r²SCAN run on orthorhombic Bi₂Se₅ (space group Fdd2) finished: lowest zone-center optical phonon frequency (negative if imaginary) = 11.60 cm^-1
HSE06 run on rhombohedral Ta₄W (space group R3̄m) finished: lowest zone-center optical phonon frequency (negative if imaginary) = 128.2 cm^-1
r²SCAN run on MgPbSn4Se6 (space group P2/m), +1.2% shear strain between [001] and [010] finished: lowest zone-center optical phonon frequency (negative if imaginary) = -49.86 cm^-1
PBEsol run on In2Al2N3P (space group Cm), +0.5% uniaxial strain along [001] finished: lowest zone-center optical phonon frequency (negative if imaginary) = 84.82 cm^-1